## yttrium monocarbide in Pccn, No. 56
r2SCAN+rVV10 results
formation energy: -0.4 eV per atom